DFT results

Ca2GeO4 (Pbam)
functional: mBJ
electron effective mass m*: 0.54 m_e

trigonal Mg3Mn3Se4Te2 (#156)
functional: r2SCAN+rVV10
remark: not the ground state
electron effective mass m*: 4.00 m_e

monoclinic SOBr2 (#11)
functional: HSE06+D3(BJ)
electron effective mass m*: 1.96 m_e

Cd3SSeTe (Imm2)
functional: MVS
electron effective mass m*: 0.17 m_e

MgHg2Zn5Te8 (P3m1)
functional: DFT (r2SCAN)
electron effective mass m*: 0.08 m_e

orthorhombic AgGaSTe (#24)
functional: hybrid DFT (HSE06)
electron effective mass m*: 0.14 m_e

CuGa3As2Se2 (P-4m2)
functional: DFT (r2SCAN)
remark: doubtful: the gap is so narrow that the bands may be inverted
electron effective mass m*: 0.04 m_e

trigonal Ca3Mg2Cu2P4 (#164)
functional: PBEsol+SOC
remark: doubtful: the gap is so narrow that the bands may be inverted
electron effective mass m*: 0.47 m_e

trigonal In2GaTeSe2 (#156)
functional: r2SCAN+D3(BJ)
electron effective mass m*: 0.13 m_e

Ca4PSbO (I4mm)
functional: DFT (r2SCAN)
electron effective mass m*: 0.28 m_e

orthorhombic Ca2ThTe3S (#38)
functional: DFT-PBEsol
electron effective mass m*: 0.48 m_e

trigonal InGa5P5Sb (#156)
functional: HISS
electron effective mass m*: 0.20 m_e

Na4Br3I (Pm-3m)
functional: SG4
electron effective mass m*: 0.30 m_e

Cs2SnCl4IBr (I4mm)
functional: PBEsol+D3(BJ)-ATM
electron effective mass m*: 0.35 m_e

monoclinic Na4H4TeSSe2 (#8)
functional: DFT-PBEsol
electron effective mass m*: 0.28 m_e

rhombohedral AuSbSe2 (#166)
functional: DFT (LDA)
remark: doubtful
electron effective mass m*: 0.20 m_e

Ca2Mg2AsS2Cl (Imm2)
functional: vdW-DF3-opt1
remark: doubtful
electron effective mass m*: 0.25 m_e

tetragonal CaSiO2S (#99)
functional: DFT (LDA)
electron effective mass m*: 0.32 m_e

rhombohedral Sn5SSe3Te (#160)
functional: DFT (r2SCAN)
remark: doubtful: the gap is so narrow that the bands may be inverted
electron effective mass m*: 0.15 m_e

SrCaI2Br2 (P-1)
functional: DFT (r2SCAN)
electron effective mass m*: 1.30 m_e

tetragonal In2Ga2AlP5 (#119)
functional: SCAN+rVV10
electron effective mass m*: 0.21 m_e

cubic KPN2 (#227)
functional: hybrid DFT (HSE06)
electron effective mass m*: 0.47 m_e

rhombohedral InGa3Sb4 (#160)
functional: hybrid DFT (HSE06)
electron effective mass m*: 0.03 m_e

Ba4SrAu2O8 (I4/mmm)
functional: DFT-PBEsol
electron effective mass m*: 0.62 m_e

rhombohedral Ti3N4 (titanium(IV) nitride) (#166)
functional: mBJ
electron effective mass m*: 0.45 m_e

trigonal Mg3CdO4 (#156)
functional: WC
electron effective mass m*: 0.29 m_e

monoclinic SrZn2F6 (#12)
functional: vdW-DF-cx
electron effective mass m*: 0.55 m_e

monoclinic K2TeS3 (potassium thiotellurite) (#9)
functional: mBEEF
remark: doubtful
electron effective mass m*: 1.12 m_e

orthorhombic KCuO (#63)
functional: r2SCAN+D3(BJ)-ATM
electron effective mass m*: 1.04 m_e

MgSc2O4 (Cmcm)
functional: AM05
electron effective mass m*: 1.12 m_e

trigonal Mg6Se5O (#157)
functional: r2SCAN-L
electron effective mass m*: 0.24 m_e

KMgRhH6 (F-43m)
functional: mBEEF
electron effective mass m*: 0.63 m_e